Formula  System  Method  Result
gaseous SrCl⁻  singlet, anion of: strontium monochloride  ωB97X-D3(BJ)  Hirshfeld charge on the Sr atom -0.45 e; Hirshfeld charge on the Cl atom -0.55 e
gaseous SrH⁻  singlet, anion of: strontium monohydride  ωB97X-D3(BJ)  Hirshfeld charge on the Sr atom -0.59 e; Hirshfeld charge on the H atom -0.41 e
gaseous Sr(OH)2  name: dihydroxostrontium  ωB97X-D3(BJ)  Hirshfeld charge on the Sr atom 0.96 e; Hirshfeld charge on each hydroxo ligand -0.48 e